Computed values

| Formula | Theory | Energy difference for the hop (final minus initial) [eV] | Activation energy for migration [eV] |
|---|---|---|---|
| Si diffusion via the O–Si⁴⁺–O path around site 32 in a-SiO$_{2}$ model E (∠Si–O–Si = 120° and 133°, strain ε = +1.5%) | hybrid DFT (HSE06) | 0.403 | 2.02 |